[GGA-PBEsol] LuAgZnP2 (space group P3m1) (remark: doubtful): static dielectric constant κ = 31.4
[GGA-PBE] orthorhombic MoTa (space group #65), under biaxial strain of +0.8% in the (001) plane: cell length a = 3.259 Å, unit-cell parameter b = 4.707 Å, unit cell dimension c = 4.442 Å, ρ = 13.49 g cm⁻³, mean nearest-neighbor separation = 2.755 Å, shortest Mo nearest-neighbour distance = 2.755 Å
[GGA-PBE] CdZnSeTe (space group Pm), +2% biaxial strain in the (001) plane, other dimensions held: mean nearest-neighbor separation = 2.630 Å, shortest Se nearest-neighbour distance = 2.507 Å, first-shell Se bond distance (max.) = 2.718 Å
[PET-OMAD-S (machine-learned potential)] orthorhombic Na2TeO3 (space group #28), ε_[100] = +1.5%, uniaxial: E_strained − E_unstrained = 0.913 meV/atom, uniaxial stress (tension positive) = 1.230 GPa
[GGA-PBE] tetragonal GaAlAg2Se4 (space group #82) (remark: doubtful): static dielectric constant κ = 11.3
[PBE+D3(BJ)] rhombohedral ZnMgNBr (space group #160): directional harmonic mean hole mass ⟨1/m_h*⟩⁻¹ = 0.664 m_e
[GGA-PBEsol] SnSe, sheet, +1% biaxial strain in its plane (remark: doubtful): conduction-band effective mass = 0.14 m_e
[GGA-PBEsol] monoclinic PtIrGeSi (space group #11), ε_[010] = -1.5%, uniaxial: first-shell Pt bond distance (max.) = 2.803 Å, average Poisson strain = 0.475 %
[MACE-MPA-0 (machine-learned potential)] Li2ZrWO6 (space group P4/m): polycrystalline shear modulus in the Voigt-Reuss-Hill approximation = 72.05 GPa, Hill-averaged Young's modulus = 182.0 GPa, C11 = 191.2 GPa, C12 = 100.4 GPa, C13 = 49.07 GPa, C33 = 402.4 GPa
[MACE-MPA-0 (machine-learned potential)] cubic Ti4C3N (space group #221): polycrystalline shear modulus in the Voigt-Reuss-Hill approximation = 209.8 GPa, Hill-averaged Young's modulus = 506.9 GPa, C11 = 610.6 GPa, C12 = 128.7 GPa, C44 = 191.3 GPa
[GGA-PBE] monoclinic VBiTe4 (space group #10), -3.6% (001) biaxial strain, out-of-plane dimension fixed: net magnetic moment μ = 0.15 μ_B/atom
[SevenNet-l3i5 (machine-learned potential)] orthorhombic Al4TiNi2Co (space group #47): ΔE_f = -0.56 eV atom⁻¹
[GGA-PBEsol] monoclinic NbV2TiO8 (space group #6), ε_[001] = -3%, uniaxial: electronic DOS in a window of about ±0.4 eV centered on the Fermi energy = 0.333 states/eV per atom, degree of spin polarisation around E_F = 47.28 %, maximum local spin moment = 0.912 μ_B, E_strained − E_unstrained = 1.975 meV/atom, uniaxial stress (tension positive) = -1.114 GPa
[PW91] hexagonal HfCa3CAs2 (space group #187) (remark: doubtful: it includes the strain energy of another functional's geometry): ΔE_f = -0.53 eV atom⁻¹
[GGA-PBE] monoclinic PbSiGe2 (space group #6), P1 ordered phase, 67% dissimilar pairs: energy difference ΔE with respect to the Cm ordered configuration = 26.40 meV/atom
[PET-MAD-S 1.6 (machine-learned potential)] CdZnTe2 (space group R3m): C44 = 16.11 GPa, Poisson's ratio (Voigt–Reuss–Hill average) = 0.309, isotropic aggregate V_P = 3.424 km s⁻¹, transverse sound velocity v_t of the polycrystalline aggregate = 1.801 km s⁻¹, elastic Debye temperature θ_D = 189.3 K